Calculations on ruthenium-site gold (Au_Ru) in RuPdGa2 (space group Fm-3m, No. 225) (1 of 8 replaced) with PBEsol yield a D(E) averaged from about 0.4 eV below to about 0.4 eV above E_F of 0.489 states/eV per atom.